| compound | space group | system | method | remark | result |
|---|---|---|---|---|---|
| IGZO | P2/m | vanadium dopant on a Ga site, Ga and Zn ordered in rows, charge +1, spin 1/2, about Cs symmetry, nucleus: O with 1 V at 1.71 Å and 2 Zn at 2.05 Å, 1.71 Å from the atom with the most spin | DD-PBE0 on HSE06 geometries | - | a_iso(¹⁷O) 7.93 MHz; anisotropic ¹⁷O hyperfine coupling constant b (A∥ = a + 2b) 1.72 MHz; ¹⁷O NQCC 2.21 MHz; ∫(ρ↑ − ρ↓) dV over the atom's Voronoi cell -0.046 electrons |
| monoclinic HfO2 | P21/c | interstitial N next to interstitial N, charge +1, spin 1/2, about C1 symmetry, nucleus: O with 1 N at 1.44 Å and 3 Hf at 2.13 to 2.33 Å, 2.17 Å from the atom with the most spin | r²SCAN on HSE06 geometries | this charge is never the stable one; in a test radical the isotropic part was over 25% off the all-electron value | a_iso(¹⁷O) -18.8 MHz; anisotropic ¹⁷O hyperfine coupling constant b (A∥ = a + 2b) -20.7 MHz |
| anatase titanium dioxide | I4_1/amd | Fe_Ti center, charge +1, spin 3/2, about D2d symmetry, nucleus: O with 3 Ti at 1.88 to 1.99 Å, 4.21 Å from the atom with the most spin, mean of 4 alike | DD-PBE0 on HSE06 geometries | a lower, rearranged state exists | a_iso(¹⁷O) 0.18 MHz; anisotropic ¹⁷O hyperfine coupling constant b (A∥ = a + 2b) 0.27 MHz; ¹⁷O NQCC -1.49 MHz; ∫(ρ↑ − ρ↓) dV over the atom's Voronoi cell -0.005 electrons |
| β-gallium oxide | C2/m | P_O center, charge +2, spin 1/2, on the O site with 3 Ga at a mean 1.91 Å, about C1 symmetry, nucleus: O with 4 Ga at 1.89 to 2.14 Å, 3.03 Å from the atom with the most spin | PBEsol on HSE06 geometries | this charge is never the stable one | a_iso(¹⁷O) -16.9 MHz; anisotropic ¹⁷O hyperfine coupling constant b (A∥ = a + 2b) -6.98 MHz; ¹⁷O NQCC -2.54 MHz; ∫(ρ↑ − ρ↓) dV over the atom's Voronoi cell 0.047 electrons |